Within hybrid DFT (HSE06), a carbon-for-oxygen substitution (C_O) in rutile tin(IV) oxide (total magnetic moment 0 μB for q = +6 and 1 μB for q = +5) (remark: it has rearranged away from the named sites; the same atoms are lower as another defect; one charge is never the lowest (negative U); an unsure charge correction) is found to have a (6+/5+) defect level above the top of the valence band of 1.35 eV and a (6+/5+) defect level below the bottom of the conduction band of 1.51 eV. the 8-formula-unit perovskite BaTiO3 cell containing 1 In and 1 Nb in place of Ti atoms (lowest-energy configuration found, zero stress, space group Cm, pseudocubic axes with a ≤ b ≤ c) was studied in r²SCAN+rVV10 (remark: not checked against measurements; includes local shifts around the defects), where its mean Ti polar displacement along the a axis equals 0.086 angstrom, its mean Ti polar displacement ⟨u_b⟩ equals 0.086 angstrom and its c component of the average Ti polar displacement equals 0.153 angstrom. A Si atom (bonded to 3 O and C) of intact adsorbed SiMe(OMe)3 on clean Cu(111) (adsorbed at an areal density of 1.14/nm²) was studied in r²SCAN ΔSCF on r²SCAN+rVV10 geometries (remark: not checked against measurements), where its initial-state part of the Si 2p3/2 shift (relative to Si bonded to 3 O and C in gaseous SiMe(OMe)3, after adding the adsorbate-free surface's work function) equals 1.95 eV. Within r²SCAN+rVV10 on rescaled rev-vdW-DF2 geometries, a substitutional H impurity at a lattice site 3.9 Å beneath the (100) surface of Pd (H sitting off-center within the vacancy, E_f of the vacancy included) (remark: the same calculation in rev-vdW-DF2 missed its lab check on pure metals) is found to have an E_f(H_Pd) with μ_H = ½ E(H2, g) and μ_Pd from bulk Pd of 0.88 eV.